Simulation summary

## ScHfAg (Pnma)
r²SCAN+D3(BJ)-ATM results
density of states N(E) averaged over approximately E$_{F}$ ± 0.4 eV: 0.997 states/eV per atom

## CoCu2Al (C2/m), (010) surface, 6.7 Å film
DFT (r2SCAN) results
density of states N(E) averaged over approximately E$_{F}$ ± 0.2 eV: 0.451 states/eV per atom
spin polarization around the Fermi energy: -13.13 %
maximum local spin moment: 1.763 μB

## HfAuN (Pmmn)
DFT (LDA) results
calculated electronic band gap: 0.00 eV

## Hf$_{5}$C$_{4}$O (C2/m)
DFT (r2SCAN) results
density of states N(E) averaged over approximately E$_{F}$ ± 0.4 eV: 0.195 states/eV per atom

## MgMnF4 (C2/c), (001) surface, 5.5 Å film
r²SCAN+rVV10 results
CBM depth below vacuum: 2.56 eV

## Ca$_{3}$La$_{2}$ (R-3m), neutral H interstitial (H$_\text{i}$), 35 atoms/cell
TM results
density of states N(E) averaged over approximately E$_{F}$ ± 0.4 eV: 1.330 states/eV per atom

## (100) K$_{5}$H$_{4}$F surface (Immm), 7.8 Å slab
hybrid DFT (HSE06) results
calculated electronic band gap: 3.39 eV

## (010) MgPtPd$_{4}$ surface (Cmmm), 17.4 Å slab
EAM (force field) results
surface energy γ: 1.76 J/m2

## Ge$_{3}$Si$_{2}$C (I-4m2), neutral Ge vacancy (V$_\text{Ge}$) (next to 4 Si), 54 atoms/cell
SCAN results
density of states N(E) averaged over approximately E$_{F}$ ± 0.4 eV: 0.102 states/eV per atom

## ZrSn$_{3}$Se$_{8}$ (P-1)
r²SCAN+rVV10 results
calculated highest occupied to lowest unoccupied eigenvalue gap: 0.029 eV

## BaInGa2Ge (C2), (100) surface, 4.8 Å film
DFT-PBEsol results
remark: doubtful
density of states N(E) averaged over approximately E$_{F}$ ± 0.2 eV: 0.895 states/eV per atom

## ordered Si$_{0.375}$Ge$_{0.625}$ (Amm2)
GFN1-xTB (tight binding) results
mean atomic volume: 24.5 Å^3/atom

## LiYS$_{2}$ (R-3m)
DFT (r2SCAN) results
mean atomic volume: 20.4 Å^3/atom

## K$_{2}$Pd$_{3}$Te$_{4}$ (Fmmm), Br-on-Te substitution (Br$_\text{Te}$), substituted fraction x = 1/16
mTASK results
calculated largest eigenvalue gap in the neighborhood of the Fermi level: 0.809 eV
calculated highest occupied to lowest unoccupied eigenvalue gap: 0.000 eV

## InAl2NP2 (Imm2), (100) surface, 3.8 Å film
SG4 results
CBM depth below vacuum: 3.26 eV

## Hf2Ti3MoSi4 (Pm)
vdW-DF-C09 results
remark: doubtful: it includes the strain energy of another functional's geometry
E$_{f}$: -0.78 eV atom⁻¹

## (100) K$_{2}$CuVSe$_{4}$ surface (Fddd), 4.2 Å slab
DFT-PBEsol results
CBM depth below vacuum: 3.80 eV

## (100) Li$_{2}$TlMnBr$_{6}$ surface (P-1), 5.2 Å slab
DFT (LDA) results
electron work function: 5.67 eV

## Hf$_{3}$Zr$_{2}$Ge$_{3}$ (P6$_{3}$/mcm), Ti-on-Zr substitution (Ti$_\text{Zr}$), substituted fraction x = 1/8
DFT (r2SCAN) results
substitution energy E$_{sub}$: -0.04 eV

## YNiIn (P31m), Sc-on-Y substitution (Sc$_\text{Y}$), substituted fraction x = 1/9
rev-vdW-DF2 results
remark: doubtful: it includes the strain energy of another functional's geometry
substitution energy E$_{sub}$: 0.25 eV

## (010) Fe$_{6}$PdNi$_{5}$ surface (Cmmm), 10.6 Å slab
HSE12s results
remark: doubtful: the cells may be in different spin or electronic states, so their differences needn't come from the stated change
density of states N(E) averaged over approximately E$_{F}$ ± 0.2 eV: 0.225 states/eV per atom
spin polarization around the Fermi energy: 9.10 %
maximum local spin moment: 3.436 μB

## (11-20) FrOsF$_{6}$ surface (R-3), 4.0 Å slab
hybrid DFT (HSE06) results
maximum local spin moment: 1.736 μB

## (10-10) V$_{4}$Au$_{2}$CN surface (P-3m1), 5.0 Å slab
PBEsol+SOC results
calculated electronic band gap: 0.00 eV

## (001) Ti$_{2}$VGe$_{6}$ surface (C222), 13.4 Å slab
DFT (r2SCAN) results
surface energy γ: 1.58 J/m2